DD-r2SCAN run on beta-Si3N4, complex of Si-site P and Si-site C, lowest-energy configuration for each charge state (remark: not checked against measurements) finished: V_rel (q = 0) = -7.3 Å3
HSE run on 4H-SiC (space group P63mc, #186), complex of a Si vacancy and C-site O, lowest-energy configuration for each charge state (remark: not checked against measurements) finished: charge-state -1 relaxation volume, Fermi level pinned to the valence band edge = 0.0 Å3, trace of the relaxation volume tensor for q = -1, E_F at the CBM = -0.3 Å3, strain derivative of the defect formation energy, dE_f/dε, for biaxial tension in the (001) plane, q = -1, E_F at the VBM = 19 meV/%, rate of change of the formation energy with uniaxial-stress tensile strain along [100], q = -1, Fermi energy at the valence band edge, lowest value over orientations = -23 meV/%, formation energy change per unit tensile strain under [100] uniaxial stress, highest value over orientations, q = -1, E_F at the valence band maximum = 59 meV/%
r²SCAN run on Ir (space group Fm-3m, #225), O hopping between interstitial positions, O in 6-fold Ir coordination at the rate-determining saddle point for three-dimensional diffusion (remark: rough, from a coarse k-mesh) finished: Ω_rel = 12.8 Å3
RPBE run on rock-salt TaC, C-site B (remark: not checked against measurements) finished: Ω_rel = 1.9 Å3, biaxial strain coefficient of the formation energy, (001) plane, tensile strain positive = -59 meV/%, formation energy change per unit tensile strain under [100] uniaxial stress = -25 meV/%
DD-r2SCAN run on wurtzite GaN, complex of a F interstitial defect and N-site P, lowest-energy configuration for each charge state (remark: not checked against measurements) finished: charge-state -1 relaxation volume, Fermi level pinned to the valence band edge = 22.1 Å3, trace of the relaxation volume tensor for q = -1, E_F at the CBM = 16.1 Å3, strain derivative of the defect formation energy, dE_f/dε, for biaxial tension in the (001) plane, q = -1, E_F at the VBM = -390 meV/%, rate of change of the formation energy with uniaxial-stress tensile strain along [100], q = -1, Fermi energy at the valence band edge, lowest value over orientations = -139 meV/%, formation energy change per unit tensile strain under [100] uniaxial stress, highest value over orientations, q = -1, E_F at the valence band maximum = -116 meV/%
r²SCAN run on ordered Hf0.5Zr0.5O2 (space group Pc, #7), B interstitial defect, ordered alloy, lowest-energy configuration along the migration path (remark: a rival form or path lies close; not checked against measurements) finished: charge-state -1 relaxation volume, Fermi level pinned to the valence band edge = 7.1 Å3, trace of the relaxation volume tensor for q = -1, E_F at the CBM = 5.0 Å3
r²SCAN run on NiSi2 (space group Fm-3m, #225), Si-on-Ni antisite defect (remark: the real crystal may never be dilute in its defects) finished: ΔV_rel, 192-site supercell = 10.1 Å3, distance from the point-defect atom to the closest silicon atom = 2.44 Å, net atomic charge of the Si defect atom from Bader analysis = 0.17 e
r²SCAN run on α-Ti (space group P63/mmc), Ga on Ti's site (remark: the same calculation in PBEsol missed its lab check) finished: Ω_rel = -3.8 Å3, biaxial strain coefficient of the formation energy, (001) plane, tensile strain positive = 51 meV/%, formation energy change per unit tensile strain under [100] uniaxial stress = 16 meV/%
r²SCAN run on InGaZnO4 (space group P2/m), N on O's site next to interstitial H, with its cations ordered, in its lowest form at each charge (remark: not checked against measurements) finished: V_rel (q = 0) = 4.6 Å3, slope of the defect formation energy versus biaxial strain in the (001) plane (tensile positive) for charge state 0 = 5 meV/%, strain derivative of the defect formation energy under uniaxial tension along [100], charge state 0 = 3 meV/%
r²SCAN run on c-Si, complex of an O interstitial defect and a B substitutional, lowest-energy configuration for each charge state finished: charge-state -1 relaxation volume, Fermi level pinned to the valence band edge = -6.2 Å3, trace of the relaxation volume tensor for q = -1, E_F at the CBM = -3.4 Å3, lower bound over defect orientations of the formation energy change per unit tensile biaxial strain in the (001) plane, charge -1, Fermi level at VBM = 38 meV/%, largest (most positive) strain derivative of the formation energy among defect orientations, (001) biaxial tension, charge state -1, Fermi level at the valence band maximum = 52 meV/%, rate of change of the formation energy with uniaxial-stress tensile strain along [110], q = -1, Fermi energy at the valence band edge, lowest value over orientations = -36 meV/%, formation energy change per unit tensile strain under [110] uniaxial stress, highest value over orientations, q = -1, E_F at the valence band maximum = 79 meV/%
r²SCAN run on theta-Al2O3, O-site F, lowest-energy configuration for each charge state (remark: not checked against measurements) finished: charge-state +1 relaxation volume, Fermi level pinned to the valence band edge = 1.3 Å3, trace of the relaxation volume tensor for q = +1, E_F at the CBM = 8.5 Å3, strain derivative of the defect formation energy, dE_f/dε, for biaxial tension in the (001) plane, q = +1, E_F at the VBM = -21 meV/%, strain derivative of the defect formation energy under uniaxial tension along [100], charge state +1, Fermi level at the VBM = 12 meV/%
DD-r2SCAN run on wurtzite AlN (space group P63mc, #186), N interstitial, lowest-energy configuration for each charge state (remark: not checked against measurements) finished: charge-state -1 relaxation volume, Fermi level pinned to the valence band edge = 10.0 Å3, trace of the relaxation volume tensor for q = -1, E_F at the CBM = 3.0 Å3, strain derivative of the defect formation energy, dE_f/dε, for biaxial tension in the (001) plane, q = -1, E_F at the VBM = -341 meV/%, rate of change of the formation energy with uniaxial-stress tensile strain along [100], q = -1, Fermi energy at the valence band edge, lowest value over orientations = -156 meV/%, formation energy change per unit tensile strain under [100] uniaxial stress, highest value over orientations, q = -1, E_F at the valence band maximum = -51 meV/%
HSE run on BN (space group F-43m), N on B's site, in its lowest form at each charge (remark: not checked against measurements) finished: charge-state +2 relaxation volume, Fermi level pinned to the valence band edge = -0.1 Å3, trace of the relaxation volume tensor for q = +2, E_F at the CBM = 0.9 Å3, strain derivative of the defect formation energy, dE_f/dε, for biaxial tension in the (001) plane, q = +2, E_F at the VBM = 5 meV/%, strain derivative of the defect formation energy under uniaxial tension along [110], charge state +2, Fermi level at the VBM = 2 meV/%
r²SCAN run on MoP (space group P-6m2, #187), H hopping between interstitial positions, top of the minimum-energy path for diffusion along [001], 2 P and 2 Mo in the coordination shell of H (remark: rough, from a coarse k-mesh) finished: Ω_rel = 2.5 Å3
r²SCAN run on monoclinic ZrO2 (space group P21/c), vacancy of O next to a vacancy of Zr, in its lowest form at each charge (remark: not checked against measurements) finished: charge-state -2 relaxation volume, Fermi level pinned to the valence band edge = 4.6 Å3, trace of the relaxation volume tensor for q = -2, E_F at the CBM = 4.4 Å3, strain derivative of the defect formation energy, dE_f/dε, for biaxial tension in the (001) plane, q = -2, E_F at the VBM = -120 meV/%, strain derivative of the defect formation energy under uniaxial tension along [100], charge state -2, Fermi level at the VBM = -91 meV/%
r²SCAN run on B1 MgO, O-site C, lowest-energy configuration for each charge state (remark: not checked against measurements) finished: V_rel (q = 0) = 6.8 Å3
HSE run on zinc-blende Si0.5Ge0.5, Si-site Ag, chemically ordered alloy, most stable configuration at every charge state (remark: the spin is unsure; not checked against measurements) finished: charge-state +1 relaxation volume, Fermi level pinned to the valence band edge = 8.1 Å3, trace of the relaxation volume tensor for q = +1, E_F at the CBM = 5.2 Å3, strain derivative of the defect formation energy, dE_f/dε, for biaxial tension in the (001) plane, q = +1, E_F at the VBM = -55 meV/%, rate of change of the formation energy with uniaxial-stress tensile strain along [110], q = +1, Fermi energy at the valence band edge, lowest value over orientations = -54 meV/%, formation energy change per unit tensile strain under [110] uniaxial stress, highest value over orientations, q = +1, E_F at the valence band maximum = 1 meV/%
r²SCAN run on HfSiO4 (space group I41/amd), P on Si's site, in its lowest form at each charge (remark: not checked against measurements) finished: charge-state -1 relaxation volume, Fermi level pinned to the valence band edge = 4.9 Å3, trace of the relaxation volume tensor for q = -1, E_F at the CBM = 0.9 Å3, strain derivative of the defect formation energy, dE_f/dε, for biaxial tension in the (001) plane, q = -1, E_F at the VBM = -19 meV/%, rate of change of the formation energy with uniaxial-stress tensile strain along [100], q = -1, Fermi energy at the valence band edge, lowest value over orientations = -14 meV/%, formation energy change per unit tensile strain under [100] uniaxial stress, highest value over orientations, q = -1, E_F at the valence band maximum = -4 meV/%
DD-r2SCAN run on monoclinic HfO2, Hf-site Ni, lowest-energy configuration for each charge state (remark: not checked against measurements) finished: charge-state -2 relaxation volume, Fermi level pinned to the valence band edge = 3.4 Å3, trace of the relaxation volume tensor for q = -2, E_F at the CBM = 0.9 Å3
r2SCAN (VASP) run on Al (space group Fm-3m), Y on Al's site at the coherent twin boundary on (111) finished: ΔV_rel at a site remote from the fault plane = 18.1 Å3
DD-r2SCAN run on zircon-type ZrSiO4, Zr-site Y, lowest-energy configuration for each charge state (remark: not checked against measurements) finished: charge-state +1 relaxation volume, Fermi level pinned to the valence band edge = 10.7 Å3, trace of the relaxation volume tensor for q = +1, E_F at the CBM = 15.0 Å3
r²SCAN run on Al3Ni2 (space group P-3m1, #164), C hopping between interstitial positions, highest saddle point for diffusion in the (001) plane, C coordinated by 2 Al and 2 Ni (remark: rough, from a coarse k-mesh) finished: Ω_rel = 6.3 Å3
r²SCAN run on Al3Li (space group Pm-3m), interstitial C finished: ΔV_rel, 216-site supercell = 5.4 Å3, distance from the point-defect atom to the closest aluminum atom = 2.00 Å, net atomic charge of the C defect atom from Bader analysis = -3.24 e
r2SCAN (VASP) run on Ru (space group Fm-3m, #225), Zr_Ru at the (111) intrinsic stacking fault finished: ΔV_rel at a site remote from the fault plane = 7.8 Å3